Simulation summary

Crystal & Symmetry & System & Functional & Remark & Result \\
\hline
WS₂ & P6₃/mmc & 2H polytype, in shear on (0001) along [1-100], other stresses relaxed & r2SCAN+rVV10 & - & bond distance r_W–S (bond with the largest elongation, shear strain 5.2%) 2.408 Å; bond distance r_W–S (bond with the largest elongation, shear strain 5.7%) 2.408 Å; bond distance r_W–S (bond with the largest elongation, shear strain 6.1%) 2.408 Å; bond distance r_W–S (bond with the largest elongation, shear strain 7%) 2.407 Å \\
polar orthorhombic (Pca21) ZrO2 with Al on 6.25% of the cation sites and Cl on 3.12% of the anion sites & - & stress-free, one quasi-random Zr30Al2O62Cl2 cell & HSE & not checked against measurements & cell parameter a 5.342 Å; cell parameter b 5.060 Å; unit-cell dimension along the c axis 5.100 Å \\
dissociation of adsorbed Rh(hfac)(CO)₂ into adsorbed Rh(CF₃C(O)CC(CF₃)O)(CO)₂ and adsorbed H on Rh(111) carrying 11.4 preadsorbed Al atoms per nm² & - & 1.57 nm² cell, hfac: hexafluoroacetylacetonate & RPBE//rev-vdW-DF2 & the layer has a lower arrangement that the search missed; the surface itself rearranges; the layer rearranges into a higher form than its reference, and a lower one may exist; the search may have missed a lower arrangement of the layer & E_TS − E(gas-phase reactant) -0.82 eV \\
HfZrO₄ & Pc & La_Hf-Hᵢ associate, polar orthorhombic phase, Hf and Zr in alternate (001) planes, charge +1, spin 1/2, about C1 symmetry, nucleus: O with 2 Hf at 2.04 to 2.14 Å and 1 Zr at 2.15 Å, 4.55 Å from the atom with the most spin & HSE & a lower, rearranged state exists & Fermi contact hyperfine coupling a_iso of ¹⁷O -3.23 MHz; ¹⁷O anisotropic HFCC A_aniso (A∥ = A_iso + 2A_aniso) -3.57 MHz; oxygen-17 quadrupole coupling constant (QCC) 1.51 MHz; asymmetry parameter of the electric-field-gradient (EFG) tensor 0.54; spin-up minus spin-down electron count in the atom's Voronoi cell 0.020 electrons; s-orbital spin population in the atom's PAW sphere 0.001 electrons \\
3C-SiC & F-43m & Sb migration by the vacancy mechanism, path: the lowest for long-range travel, on Si's site, paired with a vacancy of Si, charge +1 & HSE & not checked against measurements & minimum eigenvalue of ΔP_ij = P_ij(saddle) − ⟨P_ij(ground state)⟩, averaged over orientations, P being the elastic dipole tensor (positive for expansion) 6.0 eV; intermediate principal component of the activation elastic dipole, saddle point minus orientation-averaged ground state (positive if it expands the crystal) 12.4 eV; largest principal value of the saddle-point elastic dipole tensor relative to the orientationally averaged ground-state dipole tensor (positive for lattice expansion) 32.5 eV \\
amorphous In-Ga oxide (In:Ga = 2:1) & - & O atom (bonded to 3 In; 3.10 Å from the defect) at an O vacancy holding one H (charge +1; as H on metal; the missing O was bonded to 1 In and 2 Ga; nearest metals Ga at 1.9 Å, Ga at 2.5 Å, In at 2.6 Å, In at 2.9 Å and Ga at 3.6 Å) & LAK on r2SCAN geometries & such values missed their lab check; a learned potential made the glass & ¹⁷O NMR quadrupolar coupling parameter C_Q 5.18 MHz \\
a-InZnO (In:Zn = 5:1) & - & In atom (bonded to 6 O at 2.03 to 2.52 Å), defect-free, quenched sample 6 & HSE06 on r2SCAN geometries & such values missed their lab check, which had only other elements; a learned potential made the glass & ¹¹⁵In NQCC (C_Q) -184 MHz \\
gas-phase reaction WCl₆ + CH₃SH → W(CH₃S)Cl₅ + HCl & - & - & transition-state theory with Eckart tunneling on ωB97M-V//ωB97X-D3(BJ) (ωB97X-V for some structures) & this method missed its lab check on rates & log₁₀[k_∞(100 °C)/(cm³ molec⁻¹ s⁻¹)] -26.0; log₁₀[k_∞(200 °C)/(cm³ molec⁻¹ s⁻¹)] -23.4; log₁₀[k_∞(300 °C)/(cm³ molec⁻¹ s⁻¹)] -21.7; log₁₀[k_∞(400 °C)/(cm³ molec⁻¹ s⁻¹)] -20.4 \\
reaction SiH₃CH₃* → SiH₂CH₃* + H* on Ni/Si-terminated NiSi(111) precovered with 1.9 (Cp) per nm² & - & 1.54 nm² cell & harmonic transition-state theory on RPBE//rev-vdW-DF2 & an adsorbed state may be short-lived & log10 of the forward rate coefficient in s⁻¹ at 200 °C 8.1; log10 of the forward rate coefficient in s⁻¹ at 300 °C 8.5; log10 of the forward rate coefficient in s⁻¹ at 400 °C 8.8 \\
gaseous SbCl3(NHMe2) & - & name: trichloro(dimethylamine)antimony & G0W0@ωB97X-D3(BJ)//ωB97X-D3(BJ) & not checked against measurements & ionization energy of occupied level 14, counted from the highest, degenerate levels grouped 22.0 eV; ionization energy of occupied level 15, counted from the highest, degenerate levels grouped 23.8 eV; ionization energy of occupied level 16, counted from the highest, degenerate levels grouped 23.9 eV; ionization energy of occupied level 17, counted from the highest, degenerate levels grouped 24.5 eV; ionization energy of occupied level 18, counted from the highest, degenerate levels grouped 25.3 eV; ionization energy of occupied level 19, counted from the highest, degenerate levels grouped 29.4 eV \\
ZnS & F4̄3m & Cl_S substitutional defect at a 30° Shockley partial with Zn core, Burgers vector 1/6⟨112⟩, line along ⟨110⟩, glide plane (111), core structure: glide set, unreconstructed, one defect per 15.2 Å of line & HSE06 on r2SCAN geometries & the same calculation in r2SCAN missed its lab check in Si; includes the potential of a charged line, which depends on the cell & E_b to the dislocation (E_b > 0 attractive), E_F − E_VBM = 1.05 eV -0.29 eV; E_b to the dislocation (E_b > 0 attractive), E_F − E_VBM = 2.42 eV 0.59 eV \\
OsAl & Pm-3m & free-standing 1.06 nm thick (110) film, 5 atomic layers, 300 K, current along [1-10] & PBEsol on rescaled r2SCAN geometries & not checked against measurements & ballistic conductance divided by width (G_b/W) 12.5 G₀/nm; Sharvin conductance per unit area 0.918 ×10¹⁵ S/m²; conductance per unit cross section relative to bulk in the ballistic limit 0.670; fraction of bulk conductivity at the same constant scattering time 0.504 \\